| Formula | Space group | lab value | Theory | B0 [GPa] |
|---|---|---|---|---|
| Ta3Nb3CN5 | P4mm | - | PET-OMat-S (machine-learned potential) | 302 |
| simple cubic elemental selenium | - | Se (hexagonal, P3121): bulk modulus = 7.9 GPa (piston displacement) | LDA | 87 |